Calculations on HfZrS3Te (P3m1) with rVV10 yield a compression modulus of 35 GPa.

With TPSS, we obtain for NaCl-type indium monoselenide (+0.75% isotropic strain within the (001) plane) a theoretical VBM–CBM gap of 0.00 eV. As measured, unstrained InSe (phase not stated) has a band gap of 1.32 eV (0 K).